1. Cu diffusion along the Σ5 (310)[001] symmetric tilt grain boundary in fcc Au: r²SCAN (remark: this method missed its lab check) segregation energy relative to the most stable site in bulk Au (negative = favourable) -0.23 eV